DFT results

Q: What does r2SCAN give for tetragonal Al2TaSc (space group P4/mmm)?
A: The average interband ε₂ between 800 and 2500 nm is 34.

Q: What does r2SCAN give for orthorhombic CuNi2Ti (space group Pmmn)?
A: The average interband ε₂ between 800 and 2500 nm is 34.

Q: What does r2SCAN give for V3Co5 (space group Cmmm)?
A: The average interband ε₂ between 800 and 2500 nm is 38.

Q: What does r2SCAN give for rhombohedral Sc4P3 (space group R-3m)?
A: The average interband ε₂ between 800 and 2500 nm is 24.

Q: What does r2SCAN+rVV10 give for LaNiBi2 (space group P4/nmm)?
A: The average interband ε₂ between 800 and 2500 nm is 29.

Task: estimate the r2SCAN result for orthorhombic CoHfB4 (space group Pbam).
Answer: average interband ε₂ between 800 and 2500 nm 37

Q: What does r2SCAN+rVV10 give for orthorhombic BiSr2Sb2 (space group Immm)?
A: The average interband ε₂ between 800 and 2500 nm is 7.6.

Q: What does r2SCAN give for orthorhombic CuPd5Y2 (space group Pbam)?
A: The average interband ε₂ between 800 and 2500 nm is 5.2.

Q: What does r2SCAN+rVV10 give for rhombohedral Sn3Y8Te4S (space group R-3m)?
A: The average interband ε₂ between 800 and 2500 nm is 7.5.

Q: What does r2SCAN give for hexagonal Bi2MoZr6 (space group P-62m)?
A: The average interband ε₂ between 800 and 2500 nm is 45.

Task: estimate the r2SCAN result for rhombohedral AlHf6N (space group R-3).
Answer: average interband ε₂ between 800 and 2500 nm 35

Task: estimate the r2SCAN result for Fe5ZnAl2 (space group I4/mmm).
Answer: average interband ε₂ between 800 and 2500 nm 37